DFT results

| Crystal | Space group | Case | Functional | Result |
|---|---|---|---|---|
| HfO8P2Sr | #15 | - | r2SCAN+SOC | valence-band spin splitting 0.00 meV; spin-splitting parameter α of the valence band 0.00 eV Å; spin-orbit-induced spin splitting in the conduction band 0.00 meV; spin-splitting parameter α of the conduction band 0.00 eV Å |
| Rh7Ir2 | P-31m | - | r²SCAN | C_abs/V of a small sphere in water (400–700 nm) 6.3 μm²/μm³; C_abs/V of a small sphere in water (700–1350 nm) 1.5 μm²/μm³ |
| As2LaP3 | #11 | - | HSE | calculated Eg 0.09 eV |
| Pt2IrS6 | C2/m | - | r2SCAN+rVV10 | CIELAB lightness L* 67; a* 2; color parameter b* -3; CIE 1976 a,b chroma 4 |
| Na2O8Si3Zn | #4 | - | r²SCAN | average volume of sodium atoms by Bader partitioning 9.1 Å^3; average volume of zinc atoms by Bader partitioning 11.1 Å^3; average volume of silicon atoms by Bader partitioning 2.8 Å^3; average volume of oxygen atoms by Bader partitioning 17.4 Å^3 |
| Sb3Sn3Ti10 | #189 | tin-119 Mössbauer spectra | r²SCAN | Sn IS vs. CaSnO3 or SnO2 1.71 mm/s; quadrupole splitting ΔEQ of Sn -1.28 mm/s; principal EFG component Vzz at the Sn site 14.3 ×10²¹ V/m²; η of the EFG at Sn 0.69 |
| Ge2LaPdRh | #129 | - | r²SCAN | real dielectric function ε1(633 nm) -4.6; imaginary part of the dielectric function at 633 nm 8.7 |
| CdMoO6U | #102 | - | r2SCAN+U | energy above the hull (EAH) 85 meV/atom; volumetric mass density 7.52 g cm⁻³ |
| Pu2SeF4 | R-3m | - | r²SCAN | in-plane (ab) hole effective mass 1.5 m_e; hole effective mass along the c axis 16 m_e |
| AgCa2F8La | #139 | - | r²SCAN | shear modulus 32.0 GPa; modulus of elasticity 85.1 GPa; negative ratio of transverse to axial strain 0.33; volumetric mass density 4.53 g cm⁻³; bulk modulus −V(∂P/∂V) 82.2 GPa; universal anisotropy index A^U 0.28 |
| CuNbS3 | Pnma | - | r²SCAN | electron effective mass along [010] 0.97 m_e; electron effective mass along the a axis 1.9 m_e; electron effective mass along [001] 6.8 m_e |
| AlGa3Pd4Sr2 | #115 | - | r²SCAN | ε2^inter(3 eV) 4.9; ε2^inter(5 eV) 4.4 |